Computed values

compound	space group	system	theory	result
TiO2(B)	C2/m	at 600 K	r2SCAN meta-GGA	lattice thermal conductivity (a) 4.0 W/(m K); lattice thermal conductivity (b) 5.4 W/(m K); lattice thermal conductivity (c) 3.9 W/(m K)
orthorhombic La2HfO5	Pnma	at 300 kelvin	r2SCAN meta-GGA	lattice thermal conductivity (a) 3.8 W/(m K); lattice thermal conductivity (b) 8.7 W/(m K); lattice thermal conductivity (c) 3.8 W/(m K)
V2MoSiO6	P1	at 300 K	r²SCAN+U	lattice thermal conductivity 13 W/(m K); isotopically pure lattice thermal conductivity 13 W/(m K); lattice thermal conductivity in 100 nm grains 7.6 W/(m K); lattice thermal diffusivity 4.5 mm²/s; isochoric heat capacity 2.93 MJ/(m³ K); heat capacity weighted anharmonic linewidth percent of frequency 1.4
BaMnO2Se	Cmcm	at 300 K	r2SCAN meta-GGA	lattice thermal conductivity (a) 6.1 W/(m K); lattice thermal conductivity (b) 2.4 W/(m K); lattice thermal conductivity (c) 16 W/(m K)
monoclinic lithium indium double tungstate	C2/c	at 300 kelvin	r2SCAN meta-GGA	lattice thermal conductivity 3.8 W/(m K); isotopically pure lattice thermal conductivity 3.8 W/(m K); lattice thermal conductivity in 100 nm grains 2.9 W/(m K); lattice thermal diffusivity 1.4 mm²/s; isochoric heat capacity 2.65 MJ/(m³ K); heat capacity weighted anharmonic linewidth percent of frequency 2.4
rhombohedral zirconium chloronitride	R-3m	at 300 kelvin	r²SCAN+rVV10	lattice thermal conductivity (a) 20 W/(m K); lattice thermal conductivity (b) 20 W/(m K); lattice thermal conductivity (c) 1.9 W/(m K)
monoclinic Sr4PBr5	C2/m	at 300 kelvin	r²SCAN+rVV10	lattice thermal conductivity 1.2 W/(m K); isotopically pure lattice thermal conductivity 1.2 W/(m K); lattice thermal conductivity in 100 nm grains 0.97 W/(m K); lattice thermal diffusivity 1.0 mm²/s; isochoric heat capacity 1.16 MJ/(m³ K); heat capacity weighted anharmonic linewidth percent of frequency 2.5
Sr2InRuO6	P21/c	at 600 K	r2SCAN meta-GGA	lattice thermal conductivity (a) 2.0 W/(m K); lattice thermal conductivity (b) 2.0 W/(m K); lattice thermal conductivity (c) 2.1 W/(m K)
monoclinic Al2SeS2	C2/m	at 300 kelvin	r²SCAN+rVV10	lattice thermal conductivity 4.4 W/(m K); isotopically pure lattice thermal conductivity 4.5 W/(m K); lattice thermal conductivity in 100 nm grains 3.5 W/(m K); lattice thermal diffusivity 2.6 mm²/s; isochoric heat capacity 1.69 MJ/(m³ K); heat capacity weighted anharmonic linewidth percent of frequency 2.2
orthorhombic SrCaZnBi2	Cmc21	at 600 kelvin	r²SCAN+rVV10	lattice thermal conductivity (a) 0.94 W/(m K); lattice thermal conductivity (b) 0.62 W/(m K); lattice thermal conductivity (c) 0.53 W/(m K)
monoclinic NaSr2AlP3	C2/m	at 300 kelvin	r2SCAN meta-GGA	lattice thermal conductivity (a) 1.1 W/(m K); lattice thermal conductivity (b) 1.3 W/(m K); lattice thermal conductivity (c) 1.2 W/(m K)
monoclinic LiFeSi2O6	P21/c	at 300 kelvin	r²SCAN+U	lattice thermal conductivity (a) 3.4 W/(m K); lattice thermal conductivity (b) 4.3 W/(m K); lattice thermal conductivity (c) 6.6 W/(m K)
rhombohedral Mg2MnSnO6	R3	at 600 kelvin	r²SCAN+U	lattice thermal conductivity 6.3 W/(m K); isotopically pure lattice thermal conductivity 6.3 W/(m K); lattice thermal conductivity in 100 nm grains 4.4 W/(m K); lattice thermal diffusivity 1.7 mm²/s; isochoric heat capacity 3.69 MJ/(m³ K); heat capacity weighted anharmonic linewidth percent of frequency 2.4
Er2SiO4Se	Pbcm	at 600 K	r2SCAN meta-GGA	lattice thermal conductivity (a) 1.4 W/(m K); lattice thermal conductivity (b) 2.1 W/(m K); lattice thermal conductivity (c) 1.3 W/(m K)
SrTiN2	P4/nmm	at 600 K	r2SCAN meta-GGA	lattice thermal conductivity 5.4 W/(m K); isotopically pure lattice thermal conductivity 5.4 W/(m K); lattice thermal conductivity in 100 nm grains 4.3 W/(m K); lattice thermal diffusivity 2.0 mm²/s; isochoric heat capacity 2.65 MJ/(m³ K); heat capacity weighted anharmonic linewidth percent of frequency 3.4
trigonal SrTiTeO6	P-31c	at 300 kelvin	r2SCAN meta-GGA	lattice thermal conductivity 5.8 W/(m K); isotopically pure lattice thermal conductivity 5.9 W/(m K); lattice thermal conductivity in 100 nm grains 4.2 W/(m K); lattice thermal diffusivity 2.6 mm²/s; isochoric heat capacity 2.20 MJ/(m³ K); heat capacity weighted anharmonic linewidth percent of frequency 1.8